According to DFT (PBEsol), the band of the antisymmetric C-H stretch of CH3 bonded to Si (6 modes per cell) at the reacting site after the step Hf-O-H* + SiMe3(NMe2) → Hf-O-SiMe3* + HNMe2 (earlier: HfCl4 binds at O-H and loses Cl as HCl, then H2O replaces the grafted group's Cl with OH, releasing HCl (three times)) on (101)-oriented alpha-cristobalite SiO₂ with 4.9 Q3 Si-OH surface sites per nm² (1.6 nm² cell) (remark: such values missed their lab check in r2SCAN+rVV10; another conformer than in r2SCAN+rVV10; the product may have lower forms) has an intensity-weighted centroid of the harmonic frequencies of 3038 cm⁻¹.